methylated amorphous SiO2 (a model of SiOCH), with 2.8 Si-CH3 and 1.4 OH per nm², reaction O-H* + SiMe3(NHSiMe3) → O-SiMe3* + SiMe3(NH2) (SiMe3(NHSiMe3) = hexamethyldisilazane), 1.45 nm² cell, gas at 10 Pa by transition-state theory on rev-vdW-DF2//r²SCAN+rVV10 (remark: this method missed its lab check on sticking probabilities; one patch of a glass that a learned potential made; the slab may have a lower form) → Arrhenius activation energy of the reaction from the adsorbed state (250 °C) 0.79 eV, log10 of the rate constant of the reaction from the adsorbed state in s⁻¹ (250 °C) 4.0, log10 of the reverse rate constant in s⁻¹ (250 °C) 1.1, log10 of the reaction probability per collision (250 °C) -6.6